Simulation summary

tetragonal VNi3(001) deposited on B1 ErAs(100)
functional: r2SCAN+rVV10
work of separation: 2.62 J/m²
minimum atom–atom distance between film and substrate: 2.45 Å
ΔΦ (film relative to the substrate): 0.48 eV